Simulation summary

According to r2SCAN meta-GGA, Sc solute atom at the [001] symmetric tilt Σ5 (310) grain boundary in face-centred cubic Cu (substituting for Cu 2.7 Å from the boundary plane, one solute atom per 0.81 nm²) (remark: this method missed its lab check) has a segregation energy from a substitutional site in bulk Cu (negative if bound) of -0.20 eV.